Calculations on the rhodium (111) surface with a quarter of its top-layer atoms replaced by magnesium with GGA-PBEsol (remark: the added element's arrangement is assumed) yield a workfunction of 4.73 eV. With RPBE//rev-vdW-DF2, we obtain for CH3CH(CH3)OH* → CH3CH(CH3)O* + H* on N/Ti-terminated TiN(100) (remark: not checked against measurements) a Δ_rE for separately adsorbed species of -0.25 eV. With LAK on r²SCAN geometries, we obtain for an O atom (bonded to 1 In, 1 Ga and 1 Zn; 3.32 Å from the defect) at an O vacancy (charge 0; the missing O was bonded to 2 Ga and 1 Zn; nearest metals Ga at 1.6 Å, Ga at 1.7 Å, Zn at 2.6 Å, Ga at 3.3 Å and Zn at 3.5 Å) in amorphous InGaZnO4 with a low mass density of 5.24 g cm⁻³ (remark: such values missed their lab check; a learned potential made the glass) a ¹⁷O C_Q of 5.44 MHz. Calculations on gaseous MgCp(SH)⁺ (doublet, cation of: (cyclopentadienyl)(sulfanyl)magnesium) with ωB97X-D3(BJ) yield a zero-point energy of 2.460 eV.